- ilmenite-type zinc tin trioxide: r2SCAN V/N 11.4 Å³/atom
- Hf2MgN3I [P4/mmm, tetragonal]: r2SCAN V/N 15.0 Å³/atom